Within DFT (PBEsol), RuBiAs(010) in P21/c (6.4 Å thick layer) is found to have an electronic density of states near the Fermi level (within about 0.2 eV) of 0.639 states/eV per atom.
Zr5Mo in P4/mmm was studied in DFT (PBEsol), where its electronic density of states near the Fermi level (within about 0.2 eV) equals 1.571 states/eV per atom.
Within r2SCAN meta-GGA, the (110) surface of AgCu2Al in P4mm (8.7 Å film) is found to have an electronic density of states near the Fermi level (within about 0.2 eV) of 0.351 states/eV per atom.
Within HSE06 hybrid DFT, NbIrIn(10-10) in P-62m (13.3 Å thick layer) is found to have an electronic density of states near the Fermi level (within about 0.2 eV) of 0.380 states/eV per atom.
A (111) thin film of platinum (~9 Å thick, outermost Pt replaced by Ni) was studied in DFT-LDA, where its electronic density of states near the Fermi level (within about 0.2 eV) equals 1.963 states/eV per atom, its spin polarisation in the vicinity of the Fermi level equals -61.90 % and its largest local spin magnetic moment μ_spin equals 0.852 μ_B.
Within DFT (PBEsol), Ti2Co in I4/mmm is found to have an electronic density of states near the Fermi level (within about 0.2 eV) of 0.884 states/eV per atom, an average Fermi velocity of 2.743 10⁵ m/s, a spin polarisation in the vicinity of the Fermi level of 5.40 % and a largest local spin magnetic moment μ_spin of 0.289 μ_B.
A (111) thin film of titanium trialuminide (~11 Å thick, outermost Al replaced by Pt) was studied in r2SCAN meta-GGA, where its electronic density of states near the Fermi level (within about 0.2 eV) equals 0.625 states/eV per atom.
Within BLYP, NbAu2(11-20) in P6/mmm (11.6 Å thick layer) is found to have an electronic density of states near the Fermi level (within about 0.2 eV) of 0.922 states/eV per atom.
Within v2-sregTM, a (001) thin film of TiTa2W8 (around 14 Å in thickness, indices relative to the ordered structure's axes, outermost W exchanged for Mo) is found to have an electronic density of states near the Fermi level (within about 0.2 eV) of 0.762 states/eV per atom.
Within DFT (PBEsol), a (001) film of Sc3BiTe2 (about 12 Å thick (on the ordered crystal's own axes), with S for the outermost Te) is found to have an electronic density of states near the Fermi level (within about 0.2 eV) of 0.902 states/eV per atom.
CoCuIn3(11-20) in P3m1 (4.4 Å thick layer) was studied in DFT (PBEsol) (remark: doubtful), where its electronic density of states near the Fermi level (within about 0.2 eV) equals 0.777 states/eV per atom.
Within r²SCAN+SOC, Ag2CuInSe4 in I-42m is found to have an electronic density of states near the Fermi level (within about 0.2 eV) of 0.525 states/eV per atom.